Computed values

Mg-decorated Σ13 [-111](431) symmetrical tilt boundary in fcc copper, substituting for Cu, 1.02 solute atoms per nm² by r2SCAN meta-GGA => minimum Mg-Cu distance 2.59 Å, Mg solute Bader net charge 1.59 e, solute-induced expansion normal to the boundary (relative to the clean boundary) 0.05 Å